crystal, space group, theory, density of states within about 0.2 eV of the Fermi level [states/eV per atom], spin polarisation near the Fermi level [%], largest spin moment on one atom [μB]
tetragonal VNi8, I4/mmm, r²SCAN, 0.944, -60.63, 0.491